When Ir$_{15}$In$_{3}$Sn$_{4}$B$_{8}$ (P$\bar{6}$2m, no. 189) is calculated with r2SCAN, the density ρ is 14.31 g cm⁻³, the formation energy ΔE$_{cp}$ relative to the most competing phases is 24 meV/atom, the cohesive energy (E$_{coh}$) is 6.13 eV/atom and the D(E$_{F}$) is 0.30 per eV per atom.
We ran r2SCAN on Y2HfO5 (Cmcm) and found that its incompressibility is 153 GPa.
When K4Mg25 (I-43m) (face: (1 0 0)) is calculated with a learned potential, on slabs that it relaxed and DFT didn't, the area-weighted surface energy of the Wulff shape (MLIP-relaxed slabs, no DFT relaxation) is 0.46 J/m^2, the percentage area of the dominant form in the equilibrium habit, from slabs optimised with a machine-learned interatomic potential and not DFT is 32 %, the equilibrium morphology flatness from MLFF-optimised slabs without DFT re-optimisation is 1, the equilibrium crystal shape (ECS) elongation from MLFF-relaxed slabs without DFT relaxation is 1, the Wulff shape sphericity (MLIP-relaxed slabs, no DFT relaxation) is 0.97 and the relative area of the {100} form in the equilibrium morphology (slabs optimised with a machine-learning force field, not by DFT) is 32 %.
We ran a learned potential on Sc3SbTe3 (I4132) (pair: Sb Te) and found that its minimum ΔE$_{swap}$ for one atom pair (MLIP energies and geometries, no DFT relaxation) is 0.67 eV and its E(lowest other ordering) − E(crystal) from an ML potential (ML-relaxed cells without DFT relaxation, smallest cells only unless clearly negative in another) is 23 meV/atom.
We ran r2SCAN on CaAl4SiN6 (P21) and found that its volume is 11.1 Å^3/atom.
When CsAgTe (C2/m, no. 12) is calculated with r2SCAN+rVV10, the incompressibility is 19 GPa.
We ran r2SCAN on SnWO4 (Pnma) and found that its electron self-trapping energy is 0.90 eV, its energy of the self-trapped electron level below the conduction band edge is 2.30 eV and its E$_{ST}$ (electron localised on a metal or metalloid) is 0.90 eV.
We ran r2SCAN on Mo$_{2}$C(111) surface (Pnnm, no. 58) and found that its surface formation energy is 2.78 J/m^2.
We ran r2SCAN+rVV10 on Cu$_{3}$SbS$_{3}$(100) surface (Pnma, no. 62) (remark: may be polar) and found that its surface formation energy is 0.62 J/m^2.
When Co$_{3}$Si(021) surface (Cmmm, no. 65) is calculated with r2SCAN, the surface formation energy is 2.48 J/m^2.
We ran r2SCAN on LiThPtIn (F-43m) and found that its volume is 20.6 Å^3/atom.
When ZnSnN$_{2}$ (Pmc2$_{1}$, no. 26) is calculated with r2SCAN+rVV10, the magnetization M is 0.00 μB/atom.